DFT-LDA run on ClRe₃Se₄ [P1̄, triclinic], 2D sheet, 1L nanosheet (remark: doubtful: it includes the strain energy of another functional's geometry) finished: formation enthalpy = -0.39 eV/atom
DFT (PBEsol) run on CoGeNiSi [P2₁, monoclinic] finished: formation enthalpy = -0.43 eV/atom